tetragonal Ga2Ti6C (#123), -2% uniaxial strain along [001]; PET-MAD-S 1.6 (machine-learned potential) (remark: without LO-TO splitting); top optical phonon: 694 cm-1
orthorhombic RbCN (#59); optB88-vdW (remark: without LO-TO splitting); top optical phonon: 2081 cm-1
monoclinic PbMgP2O8 (#12); PET-OMAD-S (machine-learned potential) (remark: without LO-TO splitting); top optical phonon: 1193 cm-1
cubic CuPdYMg (#216); PET-OMAD-S (machine-learned potential) (remark: without LO-TO splitting); top optical phonon: 233 cm-1
tetragonal Ti2ZrScAs2 (#107); DFT (PBEsol) (remark: without LO-TO splitting); top optical phonon: 338 cm-1
orthorhombic Fe2Sr3O5 (#71); DFT (PBEsol) (remark: doubtful; without LO-TO splitting); top optical phonon: 585 cm-1
tetragonal AuRu (#129), on the lattice of NiAu; r2SCAN meta-GGA (remark: without LO-TO splitting); top optical phonon: 297 cm-1
rhombohedral AlTiBiLaO6 (#146); MACE-MPA-0 (machine-learned potential) (remark: without LO-TO splitting); top optical phonon: 632 cm-1
orthorhombic IrVO4 (#65); CHGNet 0.3.0 (machine-learned potential) (remark: without LO-TO splitting); top optical phonon: 596 cm-1
tetragonal HfTiSb (#139); PET-MAD-S 1.6 (machine-learned potential) (remark: without LO-TO splitting); top optical phonon: 206 cm-1
Ga3Sb3Te4Se2 (P-1); DFT (PBEsol) (remark: without LO-TO splitting); top optical phonon: 143 cm-1
orthorhombic AlIn3As2Sb2 (#35), -0.5% uniaxial strain along [010]; BEEF-vdW (remark: without LO-TO splitting); top optical phonon: 291 cm-1